Calculated properties

| crystal | space group | case | functional | remark | result |
|---|---|---|---|---|---|
| SrCaNi4As4 | C2/m | +3% uniaxial strain along [100], other dimensions held | DFT-PBEsol | - | density of states within about 0.2 eV of the Fermi level 0.554 states/eV per atom; energy relative to the unstrained cell 5.422 meV/atom; uniaxial stress, positive in tension 3.398 GPa |
| Ca4Bi2O | I4/mmm | -1.5% uniaxial strain along [001] | DFT-PBEsol | doubtful | mean electronic relative permittivity 11.63; long-wavelength refractive index (mean over directions) 3.411 |
| W₂TeO₉ | Cmmm | -3.6% uniaxial strain parallel to [001] | DFT-PBEsol | - | volume 14 Å³ per atom |
| Sr₂NI | R-3m | - | DFT-PBEsol | - | energy of formation -1.3 eV per atom |
| AlB2-type WB₂ | - | - | MS2 | - | density of states within about 0.2 eV of the Fermi level 0.480 states/eV per atom |
| Mg5Co9P7 | P-6 | - | SCAN | doubtful: it includes the strain energy of another functional's geometry | energy of formation -0.5 eV per atom |
| Ni₅Lu | P6/mmm | +1% uniaxial strain parallel to [1-100] | DFT-PBE | - | mean transverse strain -0.273 % |
| ordered FeS₀.₂₅Te₀.₇₅ | Pmm2 | - | optB88-vdW | - | net moment 0.6 μB per atom |